HSE gives the (Se_Si + Va_Si) complex in diamond cubic Si (in its lowest form at each charge) (remark: the spin is unsure; a charge isn't stable at this strain) a (0/-1) transition level above the valence band maximum under +2% biaxial (001) in-plane strain, for the lowest-energy orientation of 0.866 eV.